{"compound": "orthorhombic AlGaTiO5", "space_group": "No. 36", "method": "r²SCAN", "energy of formation [eV per atom]": -2.94}
{"compound": "Ca2Zn3Ge", "space_group": "Pmc21", "method": "r²SCAN", "energy of formation [eV per atom]": -0.45}